DFT results

## Cd3Hg2ZnS6 (P3m1)
Stillinger-Weber (force field) results
polycrystalline shear modulus in the Voigt-Reuss-Hill approximation: 34.31 GPa
Hill Young's modulus EH: 88.50 GPa
elastic stiffness constant C11: 119.5 GPa
elastic stiffness constant C12: 46.88 GPa
elastic stiffness constant C13: 43.61 GPa
elastic stiffness constant C33: 124.0 GPa

## Fe3CoPt2Ni2 (Pmmm, no. 47)
EAM (force field) results
polycrystalline shear modulus in the Voigt-Reuss-Hill approximation: 46.07 GPa
Hill Young's modulus EH: 127.3 GPa
ν_VRH: 0.382
isotropic aggregate VP: 4.304 km s⁻¹
transverse elastic wave velocity in the polycrystal: 1.883 km s⁻¹
Debye temperature from elastic constants: 278.6 K

## Ba2FeH6 (Fm-3m)
PET-OMat-S (machine-learned potential) results
polycrystalline shear modulus in the Voigt-Reuss-Hill approximation: 21.61 GPa
Hill Young's modulus EH: 55.20 GPa
elastic stiffness constant C11: 78.44 GPa
elastic stiffness constant C12: 22.64 GPa
elastic stiffness constant C44: 18.21 GPa
ν_VRH: 0.277

## Rb3SiTe3 (C2/m, no. 12)
SevenNet-0 (machine-learned potential) results
polycrystalline shear modulus in the Voigt-Reuss-Hill approximation: 5.32 GPa
Hill Young's modulus EH: 13.59 GPa
ν_VRH: 0.279
isotropic aggregate VP: 2.171 km s⁻¹
transverse elastic wave velocity in the polycrystal: 1.203 km s⁻¹
Debye temperature from elastic constants: 113.8 K